Computed values

| compound | case | method | remark | result |
|---|---|---|---|---|
| hydroxylated α-Al2O3(0001), with 15.3 bridging OH per nm² | surface Al atom (bonded to 5 O; 1.4 Å below the adsorbate-free surface's top heavy atom) beside the adsorbed product of the step O-MoF5* + H2O → O-MoF4(OH)* + HF (earlier: MoF6 binds at O-H and loses F as HF), coverage 0.73 per nm² | HSE06 ΔSCF on r²SCAN+rVV10 geometries | its lab check passed, but had no case like this; its calibration, in a metal, may not carry over; the product may have lower forms | Al 2p3/2 BE (vs. E$_{vac}$ of the adsorbate-free surface, one-point calibration to experiment) 77.98 eV |
| pristine AlN(10$\bar{1}$0) | surface Al atom (bonded to 4 N, and to Al of the adsorbate; 1.0 Å below the adsorbate-free surface's top heavy atom) beside reacted AlMe2Cl (split into CH3AlCl (on Al and N) and CH3 (on Al)), adsorbed at an areal density of 1.08/nm² | r²SCAN ΔSCF on r²SCAN+rVV10 geometries | its lab check passed, but had no case like this; its calibration, in a metal, may not carry over; other products may be lower | Al 2p3/2 BE (vs. E$_{vac}$ of the adsorbate-free surface, one-point calibration to experiment) 77.70 eV |
| hydroxylated m-HfO$_{2}$($\bar{1}$11) with terminal and bridging OH coverages of 2.3 and 2.3 nm⁻² | Al atom (bonded to 3 Cl, and to 2 O of the surface) of intact adsorbed AlCl3, adsorbed at an areal density of 0.76/nm² | r²SCAN ΔSCF on r²SCAN+rVV10 geometries | its lab check passed, but had no case like this; its calibration, in a metal, may not carry over | Al 2p3/2 BE (vs. E$_{vac}$ of the adsorbate-free surface, one-point calibration to experiment) 79.61 eV |
| pristine RuAl(110) | Al atom (bonded to 2 C, and to 2 Ru of the surface) of intact adsorbed AlHMe2, adsorbed at an areal density of 1.00/nm² | PBEsol ΔSCF on r²SCAN+rVV10 geometries | its lab check passed, but had no case like this; partly dissociated, with a bond stretched by over 18%; its calibration, in a metal, may not carry over; at best metastable, as a reacted form is lower | Fermi-referenced Al 2p3/2 XPS binding energy calibrated to a single measured peak 71.83 eV |
| Si$_{3}$N$_{4}$ (amorphous, 4.3 NH$_{2}$ + 4.3 NH per nm²) | Al atom (bonded to 3 C, and to N of the surface) of intact adsorbed AlMe3, adsorbed at an areal density of 0.86/nm² | r²SCAN ΔSCF on r²SCAN+rVV10 geometries | its lab check passed, but had no case like this; one small patch, and a learned potential made the glass; the surface is metastable, as it has a lower form; its calibration, in a metal, may not carry over | Al 2p3/2 BE (vs. E$_{vac}$ of the adsorbate-free surface, one-point calibration to experiment) 76.28 eV |
| pristine NiAl(110) | - | RPBE ΔSCF on r²SCAN+rVV10 geometries | its lab check passed, but had no case like this; its calibration, in a metal, may not carry over | Al 2p3/2 core-electron binding energy (CEBE) in the bulk interior, with respect to E$_{F}$ and calibrated to a single experimental line 72.48 eV |
| clean (111) surface of aluminum | surface Al atom (bonded to 6 Al, and to N of the adsorbate; 0.6 Å above the adsorbate-free surface's top heavy atom) beside the adsorbed product of the step Hf(NMe2)4 → Hf(NMe2)3* + NMe2*, adsorbed at an areal density of 0.91/nm² | RPBE ΔSCF on r²SCAN+rVV10 geometries | its lab check passed, but had no case like this; the product may have lower forms | Fermi-referenced Al 2p3/2 XPS binding energy calibrated to a single measured peak 72.81 eV; Al 2p3/2 relative binding energy (substrate line set to zero) 0.16 eV |
| clean Si(100)-p(2×2) surface with asymmetric dimers | Al atom (bonded to H and 2 C, and to 3 Si of the surface) of intact adsorbed AlHMe2, adsorbed at an areal density of 0.85/nm² | PBEsol ΔSCF on r²SCAN+rVV10 geometries | its lab check passed, but had no case like this; its calibration, in a metal, may not carry over; at best metastable, as a reacted form is lower; less sure, as electrons probably drifted into a level that the hole pulls down | Al 2p3/2 BE (vs. E$_{vac}$ of the adsorbate-free surface, one-point calibration to experiment) 79.41 eV |
| SiO$_{2}$(101) (α-cristobalite, single SiOH: 4.9 nm⁻²) | Al atom (bonded to 3 Cl, and to O of the surface) of intact adsorbed AlCl3, adsorbed at an areal density of 0.61/nm² | PBEsol ΔSCF on r²SCAN+rVV10 geometries | its lab check passed, but had no case like this; its calibration, in a metal, may not carry over | Al 2p3/2 BE (vs. E$_{vac}$ of the adsorbate-free surface, one-point calibration to experiment) 80.79 eV |
| gaseous tris(acetylacetonato)aluminium (Al(acac)3) | Al atom (bonded to 6 O), isolated molecule | PBEsol ΔSCF on r²SCAN+rVV10 geometries | its lab check passed, but lacked some of these elements; its calibration, in a metal, may not carry over | Al 2p3/2 photoelectron peak position on a vacuum-referenced binding-energy scale calibrated with one experimental line 78.96 eV |
| gaseous isopropoxodimethylaluminium dimer ([AlMe2(OiPr)]2) | Al atom (bonded to 2 O and 2 C; one of 2 alike), isolated, in vacuum | RPBE ΔSCF on r²SCAN+rVV10 geometries | its lab check passed, but lacked some of these elements; its calibration, in a metal, may not carry over | Al 2p3/2 photoelectron peak position on a vacuum-referenced binding-energy scale calibrated with one experimental line 78.76 eV |
| amorphous InGaZnO4 with 6.9 OH per nm² | Al atom (in CH4AlO; bonded to O and C, and to 2 O of the surface) of the adsorbed product of the step O-AlMe2* + H2O → O-AlMe(OH)* + CH4 (earlier: AlMe3 monomer binds at O-H and loses Me as CH4), coverage 0.86 per nm² | r²SCAN ΔSCF on r²SCAN+rVV10 geometries | its lab check passed, but had no case like this; one small patch, and a learned potential made the glass; the surface is metastable, as it has a lower form; its calibration, in a metal, may not carry over; the product may have lower forms | Al 2p3/2 BE (vs. E$_{vac}$ of the adsorbate-free surface, one-point calibration to experiment) 77.91 eV |